Simulation summary

| crystal | system | method | remark | per-cell infrared absorption intensity summed over x and y in the surface plane [km/mol] |
|---|---|---|---|---|
| amorphous SiO₂ with a surface OH density of 4.1 nm⁻² | band of the O-H stretch of hydrogen-bonded OH bonded to Si (the 3rd highest in wavenumber of 3 such; one mode per cell) at the reacting site after the step O-H* + SiMe3(OEt) → O-SiMe2(OEt)* + CH4, cell area 1.5 nm² | DFT (PBEsol) | not checked against measurements; one small patch, and a learned potential made the glass; the product may have lower forms; rough, from few k-points | 2700 |